Computed values

formula & case & functional & remark & electron affinity [eV] \\
\hline
Sb2S3 & sheet, on the lattice of Sb2Se3 & HSE06@PBE & - & 4.5 \\
GaTe & sheet, biaxial in-plane strain ε = +1% & r2SCAN+rVV10 & - & 3.8 \\
S2Sn & sheet & PBE+SOC & - & 4.4 \\
InSbTe3 & sheet, biaxial in-plane strain ε = +1.5% & DFT-PBEsol & doubtful & 4.6 \\
Br4CuGa & sheet, biaxial in-plane strain ε = +4% & DFT-PBEsol & - & 4.7 \\
CdI2 & sheet & r2SCAN+D3(BJ) & - & 3.7 \\
Sb2SnTe4 & sheet & DFT-PBEsol & - & 4.3 \\
BiSbSnTe4 & sheet, biaxial in-plane strain ε = +1% & DFT-PBE & - & 4.4 \\
SnGeSb4Te8 & sheet & HSE06@PBE & doubtful & 4.8 \\
WMoS4 & sheet, on the lattice of WMoSe4 & DFT-r2SCAN & - & 4.9 \\
Al5InSe3Te3 & sheet & HSE06@PBE & doubtful & 3.3 \\
MgO & sheet & RPBE & - & 1.9 \\
Br2Mn & sheet, biaxial in-plane strain ε = +1% & DFT-PBE & - & 4.4 \\
PtSSe & sheet & DFT-PBE & doubtful & 4.8 \\
ZnSnS2 & sheet & PBE+SOC & doubtful & 4.3 \\
CaI2 & sheet & DFT-HSE06 & - & 2.4 \\
NbMo2ReS8 & sheet, +1% biaxial strain in its plane & DFT-PBE & - & 4.6 \\
SSb2Te2 & sheet, biaxial in-plane strain ε = -2.4% & DFT-r2SCAN & - & 4.0 \\
PdPtS4 & sheet, biaxial in-plane strain ε = +3% & DFT-r2SCAN & - & 5.4 \\
S6Sn2Ti & sheet & DFT-HSE06 & - & 5.5 \\
GeTe & sheet, biaxial in-plane strain ε = +2% & WC & - & 3.5 \\
ordered ZrS1.5Se0.5 & sheet, biaxial in-plane strain ε = +1.6% & DFT-PBEsol & - & 5.7 \\
WSeTe & sheet, +2.4% biaxial strain in its plane & DFT (LDA) & doubtful & 4.4 \\
NiO6V2 & sheet, biaxial in-plane strain ε = +0.5% & PBEsol+U & - & 4.5 \\
MoTe2 & sheet & DFT-PBE & - & 3.8 \\
O2PbSn & sheet & WC & - & 2.0 \\
AlN & sheet & PBEsol+D3(BJ) & - & 2.4 \\
Sb2Se3 & sheet, cell parameters taken from Sb2S3 & PBE0@PBE & - & 3.5 \\
Bi2STe2 & sheet & DFT-PBEsol & doubtful & 5.0 \\
ordered W0.5Mo0.5O3 & sheet, biaxial in-plane strain ε = +3% & DFT-PBE & doubtful & 7.1 \\
LiO4Br & sheet, on the lattice of LiO4I & PBE+D3(BJ) & - & 5.0 \\
Ge4Te3S & sheet, +0.8% biaxial strain in its plane & PBE0@PBE & - & 2.9 \\